Formula, Symmetry, Method, Onset of direct absorption at 1 per μm [eV], Calculated onset above band gap [eV], Onset of direct absorption at 10 per μm [eV], Direct absorption at 589 nm [per μm], Efficiency of an ideal solar cell 0.5 μm thick by direct absorption [%]
BaMgZnS3, Cmcm, r2SCAN shifted to the HSE06 gap, 3.95, 0.78, 4.72, 0.00, 0.3
Cs4CaCl6, R-3c, r2SCAN+rVV10 shifted to the HSE06 gap, 6.38, 0.03, 7.06, 0.00, 0.0
C13H9BrO, P-1, r2SCAN+rVV10 shifted to the HSE06 gap, 4.01, 0.03, 4.09, 0.00, 0.0
SrHfO3, R-3, r2SCAN shifted to the HSE06 gap, 6.48, 0.29, 6.94, 0.00, 0.0
La2GdAuO6, P-1, r2SCAN shifted to the HSE06 gap, 3.75, 0.34, 4.09, 0.00, 0.5
K2CeAcSe4, P2/m, r2SCAN+rVV10 shifted to the HSE06 gap, 3.80, 0.69, 4.95, 0.00, 1.0
TlAgCoCl4, I-4, r2SCAN+U+rVV10 shifted to the HSE06 gap, 3.87, 0.14, 5.27, 0.00, 0.1
PaI3Cl, C2/m, r2SCAN+rVV10 shifted to the HSE06 gap, 3.33, 0.44, 4.62, 0.00, 1.2